Calculated properties

| Compound | Symmetry | Case | Method | Remark | Result |
|---|---|---|---|---|---|
| titanium monoselenide | Pnma, No. 62 | -3.6% isotropic strain within the (001) plane | PBEsol+DMFT | - | calculated band gap 0.00 eV |
| Au1 Ba2 Sc1 Se6 | Fm-3m, No. 225 | - | DFT (r2SCAN) | - | calculated band gap 0.00 eV |
| TaAu | P4/mmm | - | DFT (PBEsol) | - | volume 17.0 Å³ per atom |
| Na3Ag3As2 | R-3m | +1.2% uniaxial strain along [1-100] | DFT (PBEsol) | - | volume 22.7 Å³ per atom |
| Mg2 Pb1 Te4 Zn1 | Pm, No. 6 | - | hybrid DFT (HSE06) | - | density 5.040 g/cm³; mean distance to the nearest neighbour 2.756 Å; lattice constant a 7.622 Å; lattice constant b 4.547 Å; lattice constant c 8.693 Å; β of the conventional cell 114.6 ° |
| Cu2 Fe4 Ta1 Ti5 | I4/mmm, No. 139 | - | EAM (force field) | - | lowest optical phonon at the zone centre (negative if imaginary) 93.91 cm⁻¹ |
| HfV3Al2C2 | P3m1 | - | GAM | - | density of states within about 0.2 eV of the Fermi level 0.513 states/eV per atom |
| C1 Co1 La2 Mg1 | P4/mmm, No. 123 | - | hybrid DFT (HSE06) | without LO-TO splitting | highest zone-center phonon frequency 655 cm⁻¹ |